Calculated properties

TaMo (Pm-3m, no. 221)
functional: PBE
V/N: 17 A^3/atom